According to r2SCAN+rVV10, the (101̄) surface of CaMgTeSe (space group #11) has a surface formation energy of 0.41 J/m^2.
At the DFT-PBEsol level, the (0001) surface of CsLuAu2Sb2 (space group P63/mmc) (another cut) shows a surface formation energy of 0.46 J/m^2.
According to DFT-r2SCAN, the (131̄) surface of Cu₃Zn₂TaO₆ (space group #12) has a surface formation energy of 0.73 J/m^2.
At the DFT-r2SCAN level, the (213̄0) surface of Zr₂GaN (space group #194) shows a surface formation energy of 1.79 J/m^2.